cubic GaSb in F-43m, recoiling Sb atom, 4-fold coordinated by Ga, 144 atoms in the cell, 0 K, knock-on direction ≈3° from [100] and 52° from an outward bond vector, Ga atom 4.7 Å ahead and 2.0 Å off that line, one run with recoil energy 13.1 eV
functional: r2SCAN molecular dynamics
kinetic energy of the struck atom (at 7.68 fs): 12.54 eV
kinetic energy of the struck atom (at 10.2 fs): 12.14 eV
kinetic energy of the struck atom (at 15.39 fs): 11.12 eV
kinetic energy of the struck atom (at 23.66 fs): 9.32 eV
kinetic energy of the struck atom (at 35.94 fs): 7.30 eV
kinetic energy of the struck atom (at 53.35 fs): 5.75 eV

β-Si$_{3}$N$_{4}$(0001) with 6.0 × 10¹⁴ NH$_{2}$/cm² and 6.0 × 10¹⁴ NH/cm², etch step (*N)SiF3 + SF4(g) → *N(SF3) + SiF4(g) (SF4 breaking the last Si-N back bond; once the site has reacted with 2 HF; the site also has a dative bond), supercell cross-section 1.50 nm²
functional: HSE06-D3(BJ)//r2SCAN+rVV10
remark: the reference surface relaxed to a lower form
calculated gap of the thin slab with its surface states (before the step): 4.61 eV
highest occupied level of the slab (before the step, relative to vacuum): -5.58 eV
lowest unoccupied level of the slab (before the step, relative to vacuum): -0.98 eV

bixbyite In2O3 in Ia-3, Co on In's site, on the In site with 6 O neighbours at a mean 2.18 Å, net spin 3 μB at charge +1 and 4 μB at charge 0, in a metastable form at charge +1
functional: HISS
remark: such values missed their lab check
relaxation energy (charge +1, from the geometry of charge 0): 0.75 eV
Huang Rhys factor (charge +1, from the geometry of charge 0): 20
effective phonon energy (charge +1, along the +1/0 configuration coordinate): 31 meV
relaxation energy (charge 0, from the geometry of charge +1): 1.19 eV
Huang Rhys factor (charge 0, from the geometry of charge +1): 35
effective phonon energy (charge 0, along the +1/0 configuration coordinate): 31 meV

Re at the Cu/TaN coincidence phase boundary, (111) plane of Cu against the Ta-terminated (0001) plane of WC-type TaN, area per solute 0.66 nm², supercell with 4:3 surface cells, rotation angle 30°, in-plane strains in TaN of -0.6% and -0.6%
functional: GGA-PBEsol
remark: the same calculation in r2SCAN missed its lab check; an idealized interface, with no sites tried inside the TaN; the conductor would break within itself first
Rice-Wang change in the work of separation per solute atom (negative if embrittling) (solute on the TaN fracture surface): 0.82 eV

α-quartz SiO$_{2}$ in P3$_{2}$21, Zr on the Si site neighboring Li in an interstitial position, charge 0, spin 1/2, about C2 symmetry, nucleus: Si with 4 O at 1.59 to 1.62 Å, 3.2 Å from the atom with the most spin, mean of 2 alike
functional: r2SCAN on HSE06 geometries
net spin on the atom (in its Voronoi cell): 0.003 electrons

post-reactive complex in the gas-phase reaction of AlH$_{2}$F with H$_{2}$ to give AlH$_{3}$ and HF, S = 0
functional: ωB97X-D3(BJ)
H-F distance (bond that the reaction forms): 0.94 Å
H-F Mayer bond order (bond that the reaction forms): 0.91

sapphire (Al$_{2}$O$_{3}$), Ga on the Al site neighboring Hf on the Al site, charge 0, spin 1/2, about C3 symmetry, nucleus: Ga with 3 O at 1.87 Å, part of the defect and with the most spin
functional: HSE
remark: this charge is never the stable one; the isotropic part lacks core polarization
isotropic ⁶⁹Ga hyperfine coupling a: 3854 MHz
axial ⁶⁹Ga hyperfine coupling b (A∥ = a + 2b): 74.2 MHz

bare Cu2O(111), etch step HCl(g) → Cl (on 1 Cu) + H (on 1 O), with the surface's Cu-Cu formed, and Cu-Cu parted (HCl splitting its H-Cl bond, starting over Cu and O), 1.24 nm² cell
functional: HSE06-D3(BJ)//r2SCAN+rVV10
remark: the surface is metastable, as it has a lower form
calculated gap of the thin slab with its surface states (before the step): 2.05 eV
highest occupied level of the slab (before the step, relative to vacuum): -5.84 eV
lowest unoccupied level of the slab (before the step, relative to vacuum): -3.79 eV
calculated gap of the thin slab with its surface states (with the products adsorbed): 1.93 eV

gaseous Sc(CH3O)(MeCp)2
functional: ωB97X-D3(BJ)
dipole moment: 0.63 D

T-phase (P4mm) BaTiO$_{3}$ (001) layer between two grounded V (001) contacts, 17 cation planes thick, ending in BaO, bcc V strained to fit the film, started as one domain, polarity named as it started, planes counted from the interface that the polarization points away from
functional: r2SCAN+rVV10
remark: not checked against measurements; the electrode is strained by up to 5.9%; the film split into two opposed domains, so its polarization and field are only means
out-of-plane polar cation-anion offset in cation plane 13: -0.11 Å
out-of-plane polar cation-anion offset in cation plane 14: -0.17 Å
out-of-plane polar cation-anion offset in cation plane 15: -0.18 Å
out-of-plane polar cation-anion offset in cation plane 16: -0.23 Å
out-of-plane polar cation-anion offset in cation plane 17: -0.52 Å

hexagonal La$_{2}$O$_{3}$, vanadium on the La site, charge +1, spin 1/2, about Cs symmetry, nucleus: La with 7 O at 2.36 to 2.64 Å, 4.0 Å from the atom with the most spin, mean of 2 alike
functional: r2SCAN on HSE06 geometries
remark: hardly checked against measurements for such a metal; the isotropic part lacks core polarization
isotropic ¹³⁹La hyperfine coupling a: -1.42 MHz
axial ¹³⁹La hyperfine coupling b (A∥ = a + 2b): -0.42 MHz

reactant complex of the gas-phase ligand exchange Co(EtCp)2 + AlH3 → CoH(EtCp) + AlH2(EtCp), spin-1/2 state
functional: PBE0-D3(BJ)//ωB97X-D3(BJ)
remark: not checked against measurements
enthalpy at 298 K relative to the separated reactants: -27.2 kJ/mol

a-SnO$_{2}$ with interstitial H, 156-atom model no. 2
functional: HSE06 + transition-state theory with r2SCAN prefactors
remark: a learned potential made the glass; the activation energy is too high, to judge by measurements on In-Ga-Zn oxides
activation energy of the defect's diffusivity (charge +1, 100 to 400 °C): 1.61 eV
log10 of the diffusivity's Arrhenius prefactor in cm²/s (charge +1, 100 to 400 °C): -0.7

amorphous phase of In-Ga-Zn-O with 5:1:3 cation stoichiometry, O atom (bonded to 1 Ga and 2 Zn; to 1 Ga and 3 Zn without the defect; 3.13 Å from the defect) at interstitial H (charge -1; as H on metal; nearest metals In at 1.8 Å, In at 1.9 Å, Zn at 2.8 Å, Ga at 2.9 Å and Zn at 3.2 Å)
functional: LAK on r2SCAN geometries
remark: such values missed their lab check; a learned potential made the glass; usually not the lowest form at this charge
quadrupole coupling C_Q of ¹⁷O: 3.88 MHz

monoclinic ZrO2 in P21/c, Mg on Zr's site next to Nb on Zr's site, in its lowest form at each charge
functional: HSE
remark: not checked against measurements
relaxation volume (charge -2, Fermi level at the valence band top): -1.8 Å³
relaxation volume (charge -2, Fermi level at the conduction band bottom): -0.6 Å³

N_O-H complex near the a-Al$_{2}$O$_{3}$/a-InGaZn$_{4}$O$_{7}$ interface, z = 0.3 Å into amorphous Al$_{2}$O$_{3}$, with z = 0 at interface 1
functional: HSE
remark: one site in one model; one charge is only metastable; this method missed its lab check
transition level above valence band of amorphous InGaZn4O7 (0/-1): 5.82 eV
transition level above valence band of amorphous InGaZn4O7 (0/-2): 3.95 eV